DFT results

When C22H28Cl6O9 (R3m) is calculated with r2SCAN + spin-orbit coupling, the r2SCAN E_g w/ SOC is 4.37 eV.
When GaYCs2I6 (Fm-3m) is calculated with r2SCAN+rVV10, the highest nuclear quadrupole resonance frequency of iodine is 94.8 MHz.
When C22H26O4 (P-1) is calculated with r2SCAN + spin-orbit coupling, the r2SCAN E_g w/ SOC is 2.84 eV.
We ran r2SCAN on V4GaSnN2 (P-6m2) and found that its Ga-site V_zz is -15.3 ×10²¹ V/m², its asymmetry parameter η of the Ga EFG tensor is 0.00, its size of the Ga NMR quadrupolar coupling C_Q is 63.1 MHz, its highest nuclear quadrupole resonance frequency of gallium is 31.6 MHz, its Sn-site V_zz is -27.5 ×10²¹ V/m² and its asymmetry parameter η of the Sn EFG tensor is 0.00.
We ran r2SCAN on Sn4Sc10N3 (I4/mmm) and found that its product of resistivity and electron mean free path along the least favourable axis is 53.1 ×10⁻¹⁶ Ω m².
We ran r2SCAN on Zn4CuPtLa2 (Amm2) and found that its E_form is -0.54 eV per atom.
When Al5Co6V (Cmmm) is calculated with r2SCAN (remark: metallic, and in good metals electrons carry most of the heat), the Pugh's ratio B/G is 1.48, the speed of sound (longitudinal) is 7.34 km/s, the S-wave velocity V_S is 4.38 km/s, the Debye sound velocity v_D is 4.84 km/s, the Debye temperature (Θ_D) is 638 K and the glass limit of κ_lat is 1.8 W/(m·K).
When YCa (P-3m1) is calculated with r2SCAN, the plasma energy is 1.87 eV, the root-mean-square Fermi velocity is 2.61 ×10⁵ m/s, the ρ·λ is 39.0 ×10⁻¹⁶ Ω m², the plasma frequency along the direction where it is lowest is 1.68 eV, the ħω_p (max) is 1.96 eV and the ρ × λ (best axis) is 36.1 ×10⁻¹⁶ Ω m².